Computed values

wurtzite GaN (space group P63mc), K on Ga's site, charge -1, spin 1/2, about Cs symmetry, nucleus: Ga with 4 N at 1.94 to 1.95 Å, 3.27 Å from the atom with the most spin
functional: PBEsol on HSE06 geometries
quadrupole coupling eQVzz/h of ⁶⁹Ga: 3.48 MHz
net spin on the atom (in its Voronoi cell): -0.001 electrons

bilayer of GaSe-type Ga2SSe (S-Ga-Ga-Se from the bottom) on HfS2 in AbC BccB stacking, bottom-up stacking notation, uppercase anions, strained into a commensurate 1×1 cell
functional: HSE06 on r2SCAN+rVV10 geometries
remark: not checked against measurements
calculated band gap: 1.68 eV

gallium zinc oxide (amorphous, 1 Ga per 2 Zn), Zn atom (bonded to 4 O; 1.68 Å from the defect) at an O vacancy (charge 0; the missing O was bonded to 4 Zn; nearest metals Zn at 1.7 Å, Zn at 1.8 Å, Zn at 2.0 Å, Zn at 3.1 Å and Zn at 3.3 Å)
functional: HSE06 on r2SCAN geometries
remark: such values missed their lab check; a learned potential made the glass
quadrupole coupling C_Q of ⁶⁷Zn: -18.6 MHz

zircon-type ZrSiO4, F_O–V_O complex, charge 0, spin 1/2, about Cs symmetry, nucleus: O with 1 Si at 1.68 Å and 2 Zr at 2.13 to 2.27 Å, 1.68 Å from the atom with the most spin, mean of 2 alike
functional: HSE06 hybrid DFT
remark: this charge is never the stable one
principal ¹⁷O hyperfine value (smallest in size): 0.07 MHz
principal ¹⁷O hyperfine value (middle in size): 0.85 MHz
principal ¹⁷O hyperfine value (largest in size): -7.77 MHz
core-polarization part of the isotropic ¹⁷O hyperfine coupling: 1.57 MHz

amorphous Al2O3 film on amorphous InGaZnO4, added S atom (bonded to 3 Ga at 2.24 to 2.59 Å and 1 Zn at 2.27 Å; 2.6 Å into the amorphous InGaZnO4 from the interface) at an O vacancy with added S (charge 0; 2.6 Å into the amorphous InGaZnO4 from the interface) in a stack
functional: r2SCAN ΔSCF on HSE06 geometries
remark: atoms' shifts narrowly missed their lab check; one small model of the interface
core-level S 2p3/2 binding energy (from the valence band maximum of amorphous InGaZnO4, calibrated to one measured line): 160.06 eV

gaseous Cu(OEt), name: ethoxocopper
functional: G0W0@ωB97X-D3(BJ)//ωB97X-D3(BJ)
remark: not checked against measurements
binding energy of occupied level 7 (counted from the highest, with levels of like energy grouped): 12.9 eV
binding energy of occupied level 8 (counted from the highest, with levels of like energy grouped): 13.7 eV
binding energy of occupied level 9 (counted from the highest, with levels of like energy grouped): 14.8 eV
binding energy of occupied level 10 (counted from the highest, with levels of like energy grouped): 15.4 eV
binding energy of occupied level 11 (counted from the highest, with levels of like energy grouped): 19.4 eV
binding energy of occupied level 12 (counted from the highest, with levels of like energy grouped): 23.2 eV

AlN, Ga_Al–V_N complex, total magnetic moment 0 μB for q = +1 and 1 μB for q = 0
functional: HSE06 hybrid DFT
mass-weighted displacement ΔQ between the charge states (+1/0): 1.95 amu^½ Å
largest displacement of an atom between the charge states (+1/0): 0.16 Å

TiC (space group Fm-3m), N_i, energetically preferred kick-out site, N on the C site with the C atom pushed off-lattice, N coordinated by 6 Ti
functional: r2SCAN meta-GGA
shortest N-Ti distance: 1.97 Å
distance of N from the nearest ideal C site (a vacated one): 0.10 Å

MoBr4 adsorbed on Mo(110) with a precoverage of 10.7 CO nm⁻², slab cell with a surface area of 1.12 nm²
functional: r2SCAN+rVV10//rev-vdW-DF2
remark: a rough estimate, and no saddle; the path's top lies elsewhere
energy to press the molecule through the layer, relative to the gas: 0.68 eV

zinc-blende InP (space group F-43m), Ru on In's site, in its lowest form at each charge
functional: DD-r2SCAN
remark: the spin is unsure
relaxation volume (charge -1, Fermi level at the valence band top): -15.4 Å³
relaxation volume (charge -1, Fermi level at the conduction band bottom): -29.5 Å³
slope of the formation energy with tensile biaxial strain in the (001) plane (charge -1, Fermi level at the valence band top): 62 meV/%
slope of the formation energy with tensile strain under uniaxial stress along [110] (charge -1, Fermi level at the valence band top, minimum over orientations): 11 meV/%
slope of the formation energy with tensile strain under uniaxial stress along [110] (charge -1, Fermi level at the valence band top, maximum over orientations): 51 meV/%

Ni (space group Fm-3m), under (111)[-1-12] shear, all other stress components relaxed
functional: DFT (PBEsol)
remark: not checked against measurements; approximate; only a few wavevectors were tested
true stress at the first instability (an elastic one): 14.7 GPa
engineering shear strain at the first instability: 16.1 %

amorphous 1:1:4 indium-gallium-zinc oxide, O atom (neighbours Zn at 1.84 Å (which has 3 O), Zn at 1.96 Å (5 O), In at 2.13 Å (5 O)), quenched structure 5, no defects, broadening of 1 eV, energy axis shifted so the ZnO peak matches experiment
functional: r2SCAN with a full core hole
remark: not checked against measurements; a learned potential made the glass
peak cross-section of the O K-edge absorption (1st of 3 peaks): 1.06 Mb
peak cross-section of the O K-edge absorption (2nd of 3 peaks): 0.70 Mb
peak cross-section of the O K-edge absorption (3rd of 3 peaks): 0.38 Mb